Computed values

r²SCAN predicts that TiPdBi [No. 139] has a reflectance dip wavelength of 480 nm and a dip reflectivity R_dip of 46 %.

r²SCAN predicts that Sc4CoRh3 [No. 123] has a reflectance dip wavelength of 430 nm and a dip reflectivity R_dip of 35 %.